r2SCAN on HSE06 geometries gives the In_Hf-Nb_Hf complex in baddeleyite-type HfO2 (charge state -1, total spin 1/2, approximate point group C1) a net spin on all the Hf atoms of 0.05 electrons, a net spin on all the In atoms of 0.01 electrons, a net spin on all the Nb atoms of 0.75 electrons and a net spin on all the O atoms of 0.20 electrons.
r2SCAN on HSE06 geometries predicts that the La_Hf-Ta_Hf complex in HfZrO4 in #7 (polar orthorhombic, layer-by-layer Hf/Zr ordering on (001), defect charge -1, total spin 1/2, defect point group ≈ C1) has a net spin on all the Hf atoms of 0.01 electrons, a net spin on all the La atoms of 0.01 electrons, a net spin on all the O atoms of 0.24 electrons, a net spin on all the Ta atoms of 0.63 electrons and a net spin on all the Zr atoms of 0.12 electrons.